Computed values

* titanium-doped Hf0.5Zr0.5O2, monoclinic P21/c polymorph, 6.25% cation-site doping, in-plane lattice fixed to the polar phase's (001) plane at +1% biaxial strain, most stable orientation of this phase, one Hf15Zr15Ti2O64 special quasirandom structure: DFT (LDA) (remark: not checked against measurements) ΔE relative to the polar Pca2_1 film -47.3 meV per formula unit
* antipolar ZrO2, orthorhombic, SG 61 (Pbca), in-plane cell vectors of the polar phase's (001) plane scaled by -2% biaxial strain, own orientation of lowest energy: DFT (LDA) (remark: not checked against measurements) ΔE relative to the polar Pca2_1 film -43.2 meV per formula unit